| Compound | Space group | System | Functional | Result |
|---|---|---|---|---|
| In₃Al₃P₂Sb₄ | P3m1, no. 156 | under 6 GPa pressure | PBEsol | calculated band gap 0.0 eV |
| mercury zinc sulfide Hg₃ZnS₄ | I4̄2m, no. 121 | - | optB88-vdW | average volume per atom 25 Å³/atom |